Formula	System	Functional	Remark	Result
low-density a-InGaZnO$_4$ model with ρ = 5.53 g·cm⁻³	metal with a share of the trapped electrons at an O vacancy (charge 0)	HSE06 on r2SCAN geometries	such values missed their lab check; a learned potential made the glass; some sites may ionize in a larger cell; some sites include a lasting rearrangement of the glass	mean absolute ⁷¹Ga quadrupolar coupling constant C_Q over 22 sites where that atom is Ga 17.5 MHz; smallest magnitude of the ⁷¹Ga quadrupole coupling constant C_Q over 22 sites where the metal is Ga 3.8 MHz; magnitude of the strongest ⁷¹Ga NMR quadrupolar coupling C_Q among 22 such Ga sites 28.5 MHz; 1σ spread of the ⁷¹Ga NQCC (C_Q, absolute value) across 22 Ga-occupied sites 6.2 MHz
amorphous Ga-Zn oxide (Ga:Zn = 1:1)	metal atom (of those within 4 Å) whose 1s level changes most at interstitial H (charge +1)	HSE06 on r2SCAN geometries	such values missed their lab check; a learned potential made the glass; some sites include a lasting rearrangement of the glass	mean absolute ⁷¹Ga quadrupolar coupling constant C_Q over 5 sites where that atom is Ga 16.4 MHz; smallest magnitude of the ⁷¹Ga quadrupole coupling constant C_Q over 5 sites where the metal is Ga 4.9 MHz; magnitude of the strongest ⁷¹Ga NMR quadrupolar coupling C_Q among 5 such Ga sites 25.9 MHz; 1σ spread of the ⁷¹Ga NQCC (C_Q, absolute value) across 5 Ga-occupied sites 8.0 MHz